First-principles data

r²SCAN run on tetragonal Y2NbMnSi2 (P-4m2, No. 115) finished: EFG tensor eigenvalue V_zz for Mn = 3.49 ×10²¹ V/m², asymmetry parameter η of the Mn EFG tensor = 0.00, unsigned quadrupole coupling constant (QCC) of Mn = 27.8 MHz, highest pure quadrupole resonance frequency of manganese = 8.35 MHz, EFG tensor eigenvalue V_zz for Si = -1.43 ×10²¹ V/m², asymmetry parameter η of the Si EFG tensor = 0.80
r²SCAN+rVV10 run on tetragonal RaIF (P4/nmm, No. 129) finished: m_h* (ab plane) = 1.2 m0, c-axis hole mass m_h,c = 15 m0